First-principles data

* hydroxylated α-quartz SiO2(10-10) with 7.6 vicinal silanols nm⁻², etch step (*O)3SiF + HCl(g) → (*O)2SiClF + *OH (HCl breaking the Si-O back bond), A_cell = 1.31 nm²: transition-state theory on RPBE//r2SCAN+rVV10 (remark: r2SCAN+rVV10 missed its lab check on barriers) log10 reaction rate (s⁻¹ per free site, from gas, 1 Torr, 25 °C) -41.3, log10 reaction rate (s⁻¹ per free site, from gas, 1 Torr, 250 °C) -22.8, log10 reaction rate (s⁻¹ per free site, from gas, 1 Torr, 600 °C) -12.8